First-principles data

Ca₃In₂ in #15 was studied in DFT (r2SCAN), where its unscreened plasma energy of free electrons equals 2.72 eV, its least unscreened plasma energy over polarisations equals 2.44 eV, its lowest plasmon equals 10.66 eV, its plasmonic quality −ε1/ε2 at 633 nm equals 0.64, its sunlight absorbed by an opaque piece equals 39 % and its daylight through a 10 nm film equals 38 %. AuSn4 in I41/a was studied in DFT (r2SCAN), where its unscreened plasma energy of free electrons equals 6.17 eV, its least unscreened plasma energy over polarisations equals 6.04 eV, its lowest plasmon equals 13.07 eV, its plasmonic quality −ε1/ε2 at 633 nm equals 0.98, its sunlight absorbed by an opaque piece equals 21 % and its daylight through a 10 nm film equals 14 %.